CHf₆ [#162] / r2SCAN / density of states within about 0.4 eV of the Fermi level: 0.705 states/eV per atom
Ir₆Ti₅Zn [#71], (001)-oriented surface, 12.3 Å thick film / LDA / work function: 4.27 eV